Computed values

| Compound | Method | Remark | std. dev. over samples of the (+1/-1) CTL (lowest-energy site per charge state, hydride sites only at charge -1) [eV] |
|---|---|---|---|
| H_i in a melt-quenched a-InGaZnO4 model, dT/dt = -270 K/ps during the quench | HSE06 (relaxed in HSE06) | a learned potential made the glass; not checked against measurements; the RPA puts such levels lower in energy | 0.13 |